Simulation summary

compound & case & functional & remark & ¹⁷O QCC (C_Q) [MHz] \\
\hline
amorphous InGaZnO4 (cooled at 3 K/ps) & O atom (bonded to 2 In, 1 Ga and 1 Zn; 3.42 Å from the defect) at an O vacancy (charge 0; the missing O was bonded to 1 Ga and 2 Zn; nearest metals Ga at 1.4 Å, Zn at 1.8 Å, Zn at 1.9 Å, Ga at 2.9 Å and Ga at 3.0 Å) & HSE06 on r2SCAN geometries & such values missed their lab check; a learned potential made the glass & 1.57 \\